Computed values

Crystal & Case & Method & Remark & Electric quadrupole coupling constant C_Q of the O-17 nucleus [MHz] & EFG tensor asymmetry \\
\hline
amorphous InGaZnO4 of low density (5.24 g/cm³) & O atom (bonded to 2 Ga and 1 Zn; 3.67 Å from the defect) at interstitial H (charge -1; as H on metal; nearest metals In at 1.7 Å, Ga at 2.7 Å, Zn at 3.0 Å, Zn at 3.3 Å and Ga at 3.5 Å) & r2SCAN meta-GGA & such values missed their lab check; a learned potential made the glass; usually not the lowest form at this charge & 4.89 & 0.71 \\